Calculations on the gas-phase dissociation SiEt(NMe2) → SiEt + NMe2 with PBE0-D3(BJ)//ωB97X-D3(BJ) (remark: not checked against measurements) yield a bond dissociation energy at 0 K of 3.84 eV. With RPBE, we obtain for alpha-ThSi2-type lanthanum disilicide (remark: not checked against measurements) a Fermi surface area summed over both spins of 22.7 Å⁻², a mean Fermi velocity of 6.65 ×10⁵ m/s and a density of states at the Fermi level of 0.533 states/(eV atom). Calculations on the loss of one Cl atom from adsorbed AlClI3 to the Al/Co-terminated CoAl(110) surface, leaving AlI3* and Cl* with harmonic transition-state theory on RPBE//rev-vdW-DF2 (remark: a lower path, on which other bonds change too, may exist; the saddle is mainly another motion than the bond's breaking) yield a log10 of the forward rate constant in s⁻¹ (200 °C) of 6.8, a log10 of the forward rate constant in s⁻¹ (300 °C) of 7.8 and a log10 of the forward rate constant in s⁻¹ (400 °C) of 8.4. Calculations on an O atom (neighbours Zn at 1.95 Å (which has 4 O), Ga at 1.99 Å (5 O), In at 2.10 Å (5 O)) in amorphous InGaZnO_x (In/Ga/Zn molar ratio 4/2/3) (defect-free quenched configuration #2) with r2SCAN ΔSCF (remark: not checked against measurements; a learned potential made the glass) yield a core-level O 1s binding-energy shift (relative to its element's mean in the defect-free film) of 0.11 eV. With HSE06 + transition-state theory with r2SCAN prefactors, we obtain for interstitial H in amorphous In-Ga-Zn oxide (In:Ga:Zn = 2:2:1) (mean over sites) (remark: a learned potential made the glass; not checked against measurements) a log10 of the lowest-barrier hop's rate per second (charge +1, the proton moves to another O, at 100 °C) of 5.1, a log10 of the lowest-barrier hop's rate per second (charge +1, the proton moves to another O, at 250 °C) of 7.2 and a log10 of the lowest-barrier hop's rate per second (charge +1, the proton moves to another O, at 400 °C) of 8.5. With r²SCAN, we obtain for an In atom (bonded to 5 O and 1 H; to 6 O without the defect; 1.97 Å from the defect) at an O vacancy holding one H (charge +1; as H on metal; the missing O was bonded to 1 In and 2 Ga; nearest metals Ga at 1.9 Å, Ga at 2.1 Å, In at 2.3 Å, Zn at 2.8 Å and Zn at 3.1 Å) in InGaZnO4 in the amorphous state (remark: not checked against measurements; a learned potential made the glass; includes a lasting rearrangement of the glass; without the cell's charged background, about 0.2 eV higher per unit of positive charge; with the core hole its sign may differ) an initial-state In 1s binding-energy shift (relative to its element's mean in the defect-free film) of 0.35 eV and an initial-state In 1s binding-energy shift (relative to the same atom without the defect) of 0.32 eV. Calculations on rutile TiO2 with 1 Mg for Ti and 1 O vacancy in 8 formula units (lowest arrangement found, (110) film clamped to the lattice of MoO2, space group P1, the ideal rutile cell's axes a ≤ b, single domain at 0 K and fixed strain) with r2SCAN+rVV10 with PBEsol's Born charges and ε∞ (remark: this method missed its lab check; for one orientation of the dopants; the cell is polar, so this may be a frozen ferroelectric's response; undoped rutile TiO2 comes out much too soft) yield a permittivity between fields of ±1 MV/cm (normal to the film) of 38.4, a polarization induced by 1 MV/cm (normal to the film, in the stiffer sense) of 3.25 μC/cm² and an energy density stored at 1 MV/cm (normal to the film, in the stiffer sense) of 1.61 J/cm³. Calculations on the aqueous cleavage of the Si-O bond of Si(CH=CH2)(OH)2-OSiH3 (a cluster model of a low-k film or a silane's monolayer) by HF with H3O⁺ (associative route in 1 M pre-associated etchant with 3 extra explicit solvent waters, an alternative to the lowest-lying route located) with ωB97M-V/SMD//B3LYP-D4 (remark: this method missed its lab check) yield a Gibbs energy barrier at 25 °C (largest rise from the reactants or any minimum reached first) of 67.2 kJ/mol. With CCSD(T)//ωB97X-D3(BJ), we obtain for the gas-phase dissociative ionization e⁻ + SnH2Et → SnHEt⁺ + H + 2 e⁻ (remark: not checked against measurements) a thermochemical threshold energy at 0 K of 9.95 eV. With r2SCAN with a full core hole, we obtain for an O atom (neighbours Ga at 1.87 Å (which has 4 O), Zn at 1.94 Å (4 O), In at 2.12 Å (5 O)) in amorphous InGaZnO_x (In/Ga/Zn molar ratio 1/3/6) (undefected host, quenched structure no. 1, broadening width 1 eV, energies corrected to reproduce the experimental peak in ZnO) (remark: such values missed their lab check; a learned potential made the glass) an onset of the O K-edge absorption (where the cross-section reaches 0.25 Mb) of 531.52 eV, a centroid of the O K-edge absorption (over 528 to 548 eV) of 538.75 eV, a peak energy of the O K-edge absorption (1st of 4 peaks) of 533.7 eV, a peak energy of the O K-edge absorption (2nd of 4 peaks) of 538.9 eV, a peak energy of the O K-edge absorption (3rd of 4 peaks) of 542.1 eV and a peak energy of the O K-edge absorption (4th of 4 peaks) of 544.1 eV. With transition-state theory on HSE06-D3(BJ)//r2SCAN+rVV10, we obtain for the reaction O-H* + SiH3(nBu) → O-SiH2(nBu)* + H2 (SiH3(nBu) = butylsilane) on non-crystalline SiO2 with 4.1 surface OH groups per square nanometer (1.45 nm² periodic slab, gas held at 10 Pa) (remark: r2SCAN+rVV10 missed its lab check on sticking probabilities; one patch of a glass that a learned potential made; the slab has a lower form) a log10 of the net rate per site in s⁻¹, ignoring competing reactions (150 °C) of -10.4, a log10 of the net rate per site in s⁻¹, ignoring competing reactions (250 °C) of -8.8, a log10 of the net rate per site in s⁻¹, ignoring competing reactions (350 °C) of -7.7 and a log10 of the net rate per site in s⁻¹, ignoring competing reactions (450 °C) of -6.9. With optB88-vdW//PBE0-D3(BJ), we obtain for the gas-phase reaction Zn(C2H5)(hfac) → Zn(hfac) + C2H5 (hfac: hexafluoroacetylacetonate) (remark: not checked against measurements) a reaction enthalpy at 298 K of 270.8 kJ/mol. With transition-state theory on HSE06-D3(BJ)//r2SCAN+rVV10, we obtain for the reaction O-H* + Ru(C6H6)(chd) → O-Ru(chd)(C6H6·H)* (Ru(C6H6)(chd) = (benzene)(1,3-cyclohexadiene)ruthenium) on amorphous MoO3 with an OH density of 4.1 nm⁻², as a model of native Mo oxide (1.46 nm² periodic slab, gas held at 10 Pa) (remark: r2SCAN+rVV10 missed its lab check on sticking probabilities; a lower path may exist; from a constrained structure, not a true saddle; its electronic state is in doubt; one patch of a glass that a learned potential made; the product can fall back, so it assumes a further step that takes 1 s; with estimated vibrations) a log10 of the net rate per site in s⁻¹, ignoring competing reactions (150 °C) of -15.6, a log10 of the net rate per site in s⁻¹, ignoring competing reactions (250 °C) of -10.5, a log10 of the net rate per site in s⁻¹, ignoring competing reactions (350 °C) of -8.9 and a log10 of the net rate per site in s⁻¹, ignoring competing reactions (450 °C) of -8.0. Calculations on interstitial H in a stack of amorphous HfO2 between TaN(001) electrodes (3.2 Å inside the electrode from interface 1, 8.0×10¹³ per cm²) with r²SCAN (remark: one site in one model; includes a wider rearrangement of the stack; not checked against measurements) yield a formation energy at the electrode's Fermi level (against H2 molecules) of 1.47 eV. With LDA on r2SCAN+rVV10 geometries, we obtain for an m-HfO2 (110) slab in vacuum (P21/c, 10 cation layers) (clean slab) (remark: not checked against measurements) a surface energy (mean of both faces) of 1.72 J/m², an energy relative to the bulk monoclinic (P21/c) phase of 406.8 meV per cation and a magnitude of the difference between its faces' vacuum levels of 0.00 eV. Calculations on decomposition of adsorbed Ru(PF3)5 to adsorbed Ru(PF3)4 and adsorbed PF3 on Ru(0001) with 3.8 preadsorbed N atoms per nm² (supercell area of 1.59 nm²) with optB88-vdW//rev-vdW-DF2 (remark: the same calculation in rev-vdW-DF2 missed its lab check on clean surfaces' barriers; the barrier may be too high, as the path starts above the reactants' lowest state; the clean surface's cell may differ in width; the clean surface's value is doubtful; further bonds break past the saddle) yield an energy of the transition state less that on the clean surface, both relative to the gas of 0.52 eV. With r2SCAN+rVV10//rev-vdW-DF2, we obtain for the reaction 6 Pt(CH3)2(cod)(g) + 5 SiHCl3(g) → Pt6Si5(s) + 6 CH2CHCCH(g) + 12 C2H2(g) + 7 H2(g) + 12 CH3(g) + 15 HCl(g) (cod: 1,5-cyclooctadiene) (remark: this method missed its lab check, putting depositions too far uphill) an electronic reaction energy of 70.68 eV, a reaction free energy with each gas at 1 bar (200 °C) of 33.42 eV, a reaction free energy with each gas at 1 bar (300 °C) of 26.85 eV and a reaction free energy with each gas at 1 bar (400 °C) of 20.24 eV. With transition-state theory on RPBE with r2SCAN+rVV10's prefactor, we obtain for a single Ru adatom on Cu(111) under 1.5% of biaxial tension (remark: not checked against measurements; only a scale, as the barrier is under 3 kT) a rate per path of hopping in the easiest direction (25 °C) of 9.7e+11 s⁻¹, a rate per path of hopping in the easiest direction (100 °C) of 1.1e+12 s⁻¹, a rate per path of hopping in the easiest direction (250 °C) of 1.3e+12 s⁻¹ and a rate per path of hopping in the easiest direction (400 °C) of 1.4e+12 s⁻¹. Calculations on interstitial Na in zinc-blende AlP (F-43m) (in the growth that favours it most, with chemical potentials relative to the elements of -0.32 eV for Na) with r2SCAN with HSE06 band edges (remark: a lower state may be missing; not checked against measurements) yield a formation energy with Fermi level at valence band top (charge +1) of 0.16 eV and a formation energy with Fermi level in mid gap of 1.30 eV. Calculations on an In atom (bonded to 6 O; 3.24 Å from the defect) at interstitial H (charge -1; as H on metal; nearest metals In at 1.8 Å, In at 2.5 Å, In at 2.9 Å, In at 3.2 Å and Zn at 3.3 Å) in amorphous InGaZnO_x (In/Ga/Zn molar ratio 2/1/3) with HSE06 on r2SCAN geometries (remark: such values missed their lab check, which had only other elements; a learned potential made the glass; usually not the lowest form at this charge) yield a quadrupole coupling C_Q of ¹¹⁵In of 142 MHz. With HSE, we obtain for interstitial H in amorphous In-Zn oxide (In:Zn = 1:1) (remark: a learned potential made the glass; not checked against measurements; the RPA puts such levels lower in energy; some of its traps are shallow in r2SCAN, and may ionise in a larger cell) a standard deviation over sites of the transition level (+1/-1) of 0.26 eV, a standard deviation over sites of the transition level (+1/-1, after any downhill hop at each charge) of 0.25 eV and a standard deviation over sites of the transition level (+1/-1, counting only the hydride at -1) of 0.21 eV. Calculations on the reaction Mo(PhEt)2* → Mo(cyclo[C(CHCH3)CHCHCHCHCH])(PhEt)* + H* on Mo(110) precovered with 9.1 NH per nm² (1.75 nm² cell, PhEt: ethylbenzene) with harmonic transition-state theory on RPBE//rev-vdW-DF2 (remark: the program warned about an electronic state; the layer rearranges into a higher form than its reference, and a lower one may exist; may be too fast, as any rise to the separated fragments isn't counted; the reactant is unbound in this method, so this means little) yield a log10 of the forward rate constant in s⁻¹ (200 °C) of -9.0, a log10 of the forward rate constant in s⁻¹ (300 °C) of -5.2 and a log10 of the forward rate constant in s⁻¹ (400 °C) of -2.6. With DD-PBE0, we obtain for interstitial hydrogen in amorphous indium zinc oxide (In:Zn = 1:3) (Fermi level at the conduction band edge, relative to ½H2) (remark: a learned potential made the glass; not checked against measurements) a standard deviation over samples of the formation energy at the most stable site (charge +1) of 0.24 eV and a standard deviation over samples of the formation energy at the most stable site (charge -1, counting only the hydride at -1) of 0.08 eV. With harmonic transition-state theory on optB88-vdW//rev-vdW-DF2, we obtain for the acetylacetonate detachment step Al(C5H7O2)Cl* → AlCl* + C5H7O2* on Al3Sc(111) (Al/Sc-terminated) (acac: acetylacetonate) (remark: the same calculation in rev-vdW-DF2 missed its lab check on barriers; DFT didn't follow the whole path) a log10 of the forward rate constant in s⁻¹ (200 °C) of 5.7, a log10 of the forward rate constant in s⁻¹ (300 °C) of 6.9, a log10 of the forward rate constant in s⁻¹ (400 °C) of 7.7 and a log10 of the backward rate constant in s⁻¹ (300 °C, per site at unit coverages) of 7.3. Calculations on gaseous GeCl3(Me-amd)⁻ (doublet, anion of: trichloro(N,N'-dimethylacetamidinato)germane) with ωB97X-D3(BJ) yield a highest Hirshfeld spin population on one Cl atom of 0.18 and a Hirshfeld spin population on the N,N'-dimethylacetamidinato ligand of 0.08. Calculations on the gas-phase dissociative electron attachment e⁻ + TiCl4(AsH3) → TiCl3(AsH3) + Cl⁻ with PBE0-D3(BJ)//ωB97X-D3(BJ) (remark: not checked against measurements) yield a thermochemical threshold energy at 0 K of -0.21 eV. With transition-state theory with Eckart tunneling on ωB97M-V//ωB97X-D3(BJ), we obtain for the gas-phase reaction Mo(cyclo[CH2CHCHCHCHCHCH])(CO)2 + Si(OH)(NH2)3 → MoH(cyclo[CH2CHCHCHCHCHCH])(OSi(NH2)3)(CO)2 (second reactant: a molecular model of a silanol on nitride; surface modeled: silicon nitride) (remark: not checked against measurements) a log10 of the rate constant in cm³ molecule⁻¹ s⁻¹ (100 °C, high-pressure limit) of -17.5, a log10 of the rate constant in cm³ molecule⁻¹ s⁻¹ (200 °C, high-pressure limit) of -17.4, a log10 of the rate constant in cm³ molecule⁻¹ s⁻¹ (300 °C, high-pressure limit) of -17.2 and a log10 of the rate constant in cm³ molecule⁻¹ s⁻¹ (400 °C, high-pressure limit) of -17.1. With scalar-relativistic Hartree-Fock, we obtain for the Rb + Rb system (two neutral atoms in free space) (lowest-lying state found, measured from the free-atom dissociation limit) (remark: not checked against measurements) an interaction energy (1.3 Å apart) of 76.47 eV, an interaction energy (1.4 Å apart) of 56.20 eV, an interaction energy (1.5 Å apart) of 41.35 eV, an interaction energy (1.6 Å apart) of 30.66 eV, an interaction energy (1.8 Å apart) of 17.07 eV and an interaction energy (2 Å apart) of 9.645 eV. With r2SCAN+rVV10, we obtain for antipolar Pbca Hf0.5Zr0.5O2 co-doped with 12.5% Al and 6.25% Ti on the cation sublattice and charge-compensated by 3.12% vacancies on the O sublattice (fully relaxed Hf13Zr13Al4Ti2O62 supercell, one special quasi-random structure) a volume per cation site of 32.31 Å³. Calculations on the reaction Zr-O + H2O → Zr-OH + H-O of one molecule with one Zr-O bond in ZrSiO4 in the amorphous state (at one 2.02 Å bond picked for a low product, with the attacked Zr bonded to 6 O, and the leaving O to 3 Zr at angles of 92° and 159° to the bond, at the transition state) with r2SCAN+rVV10 (remark: a learned potential made the glass; other bonds change too; the attacked bond doesn't fully break; a higher saddle may lie on the way) yield a Bader charge of the attacked Zr of 2.72 e, a Bader charge of the leaving O of -1.34 e, a Bader charge of the molecule's O of -1.28 e and a Bader charge of the transferred H of 0.65 e. Calculations on gaseous Ti(OEt)4 (name: tetraethoxotitanium) with binary-encounter-Bethe (BEB) theory on Hartree-Fock orbitals with an ωB97M-V threshold (remark: not checked against measurements; Hartree-Fock's electronic state may differ from DFT's) yield a total electron-impact ionization cross section at 70 eV of 29.3 Å², a total electron-impact ionization cross section at 100 eV of 29.4 Å², a total electron-impact ionization cross section at 200 eV of 24.2 Å², a total electron-impact ionization cross section at 500 eV of 14.7 Å² and a total electron-impact ionization cross section at 1000 eV of 8.99 Å². Calculations on the gas-phase dissociative ionization e⁻ + CoCl(CO)2 → CoCl(CO) + CO⁺ + 2 e⁻ with B2GP-PLYP-D3(BJ)//ωB97X-D3(BJ) (remark: not checked against measurements) yield a thermochemical threshold energy at 0 K of 14.92 eV.